[transition-state theory on r2SCAN+rVV10] amorphous SiO2 with 4.1 OH per nm², p-toluidine adsorbed, 1.45 nm² cell, gas at 10 Pa (remark: not checked against measurements; one patch of a glass that a learned potential made; the slab has a lower form): log10 of the fractional coverage of physisorbed or chemisorbed intact molecules in equilibrium with the gas at 250 °C, not counting reactions = -4.2